| compound | symmetry | theory | remark | result |
|---|---|---|---|---|
| Hf2ZrVN4 | Pmmm | optB86b-vdW | doubtful: it includes the strain energy of another functional's geometry | enthalpy of formation -1.75 eV/atom |
| Mn4Pd8MgInBi2 | C2/m | DFT (r2SCAN) | - | calculated Eg 0.00 eV |